{"formula": "Co3Ni2Si5", "sg": "No. 12", "xc": "PBEsol", "V/N [Å3/atom]": 10.6}
{"formula": "Li2ThBi2", "sg": "No. 164", "xc": "TM", "V/N [Å3/atom]": 27.5}